DFT results

- Pt₂Rh₆NiLa₃ in R3̄m: DFT-r2SCAN lightness in the CIE L*a*b* color space 82, CIELAB a* 1, CIELAB b* (+ yellow, − blue) 4, colour coordinate C* (CIELAB) 4
- FeZrBC in P4/nmm: DFT-r2SCAN lightness in the CIE L*a*b* color space 79, CIELAB a* -2, CIELAB b* (+ yellow, − blue) 6, colour coordinate C* (CIELAB) 7